{"formula": "PtZn3", "case": "(100)-cut slab, about 8 Å thick", "xc": "HSE06", "remark": "doubtful", "work function [eV]": 4.42}
{"formula": "LaY3S6", "sg": "No. 11", "xc": "HSE06", "E_f [eV atom⁻¹]": -2.38}
{"formula": "La3Zn2Sn2", "sg": "No. 71", "xc": "r²SCAN+SOC", "electronic DOS in a window of about ±0.4 eV centered on the Fermi energy [states/eV per atom]": 0.763}
{"formula": "TaPd", "sg": "No. 129", "case": "point defect Bi(Pd), 1 in 16", "xc": "HSE06", "electronic DOS in a window of about ±0.4 eV centered on the Fermi energy [states/eV per atom]": 0.485}